Simulation summary

N segregant at the Ta-terminated Rh(111)/WC-type TaN(0001) coincidence interface, site of lowest segregation energy, one solute atom per 1.00 nm², near-coincidence match of 16:13 surface cells, in-plane rotation 13.9°, misfit accommodated by straining TaN 1.5% and 1.5% / r²SCAN (remark: an idealized interface, with no sites tried inside the TaN) / solute-to-nearest-Ta distance for the N solute: 2.05 Å / solute-to-nearest-Rh distance for the N solute: 2.25 Å / Bader charge of the nitrogen solute: -1.45 e / Voronoi volume of the N solute: 10.4 Å3